Within HSE06 hybrid DFT, Sr2Ni2GaGe (space group #99) is found to have a softest optical mode frequency at q = 0 (negative if unstable) of 17.75 cm⁻¹. Cd3Hg2S5 (space group #160) (-1% [0001] uniaxial strain) was studied in optB86b-vdW (remark: doubtful: the gap is so narrow that the bands may be crossed or inverted), where its calculated smallest valence-to-conduction band gap at the same k-point equals 0.143 eV. Within HSE06 hybrid DFT, Mn2PtGe (space group #123) is found to have an elastic constant C13 of 103.0 GPa, an elastic constant C33 of 170.5 GPa, an elastic constant C44 of 65.62 GPa, a maximum spin magnetic moment on a single atom of 4.332 μB, a Voigt-Reuss-Hill Poisson ratio ν_VRH of 0.319 and a vL (polycrystal) of 4.102 km s⁻¹. Within DFT-LDA, Na2SrPbI6 (space group #146) is found to have a mean atomic volume of 38.3 Å³/atom.